DFT results

Task: estimate the PBEsol result for TbAl4 [Imma].
Answer: fully quasi-harmonic average linear thermal expansivity at room temperature using the PBEsol functional 14.7 10⁻⁶/K

As measured, KTaO3 (Pm-3m) has an electron mass of 0.8 m_e (perovskite, density-of-states, Seebeck coefficient).
Q: What does r2SCAN give for cubic KTaO3 (KTO) [Pm-3m, cubic]?
A: The DOS effective mass of electrons mde is 1.78 m₀, the minimum directional electron effective mass is 0.46 m₀, the m*e along the heaviest axis is 0.46 m₀, the energy separation to the next conduction band at the CBM is 0.00 eV, the valence-band DOS effective mass is 7.62 m₀ and the hole effective mass in the lightest direction is 2.02 m₀.

Task: estimate the HSE06 result for tetragonal PbTa2O6 (lead metatantalate) [P4/m, tetragonal].
Answer: volume per atom 14.0 Å3/atom

Task: estimate the HSE06 result for monoclinic Rb2TeI2Cl4 [C2/m, monoclinic].
Answer: calculated min. direct gap 2.85 eV

Q: What does r2SCAN give for tetragonal LaPdAl3 [I4mm, tetragonal]?
A: The crystal density is 5.30 g/cm3, the E_hull (compound itself excluded from the hull) is -17 meV per atom, the E_coh is 4.51 eV atom⁻¹ and the total DOS at the Fermi energy is 0.47 per eV per atom.

Q: What does r2SCAN give for orthorhombic Ba2In [Pnma, orthorhombic] (remark: the magnetic order is undecided)?
A: The maximum local magnetic moment is 0.14 μ_B, the saturation magnetic polarisation Js is 0.04 T and the magnitude of the spin polarisation of the Fermi-level density of states is 17 %.

Task: estimate the r²SCAN+rVV10, averaged at 300 K result for CsCl-type CsI [Pm-3m].
Answer: direction-averaged hole mass 1.16 m₀

Task: estimate the r2SCAN result for Na2TlBO3 [Pmmn].
Answer: highest hole effective mass in any crystal direction 2.85 m₀, vertical energy spacing from the valence band edge to the next band below 0.00 eV, minimum interband spacing to the next-higher band over near-edge electron states 0.00 eV and minimum splitting between the top two valence bands near the VBM 0.00 eV